Na$_2$LiTiF$_6$ in No. 14 was studied in HSE06, on the structure from r2SCAN+U, where its electronic permittivity equals 2.05. Mg5Pd6Ag4Si16 in F-43m was studied in r2SCAN, where its density equals 5.33 g/cm³, its energy above competing phases equals 141 meV/atom, its cohesive energy equals 4.02 eV/atom and its states at Fermi level equals 0.23 per eV per atom. Within r2SCAN, Pm2Au5 in Ibam is found to have a ratio of the second-greatest to the greatest of the three principal plasma energies of 0.95, a share of sunlight that a flat surface absorbs of 38 %, a transmittance of daylight through a film 10 nm thick of 36 %, a plasmonic quality −ε1/ε2 at 633 nm of 0.49, a reflectance at 633 nm of 59 % and a contrast of the reflectance between polarisations at 633 nm of 23 points. Ca$_3$AlSbO$_7$ in No. 107 was studied in HSE06, where its calculated band gap equals 3.73 eV. Within r2SCAN+rVV10, RbAg$_3$Te$_2$ in No. 2 is found to have a formation energy of -0.45 eV/atom. Within r2SCAN, HfTa$_4$B$_6$ in No. 65 is found to have a shear modulus of 235 GPa and a Young's modulus of 556 GPa. Within r2SCANh, CdBeS$_2$ in No. 33 is found to have a static dielectric constant of 8.6. SbAsS$_3$ in No. 62 was studied in AMSET (on r2SCAN's bands), where its mobility of electrons in the photodiode equals 49.8 cm²/(V s) and its mobility of holes in the photodiode equals 11.8 cm²/(V s).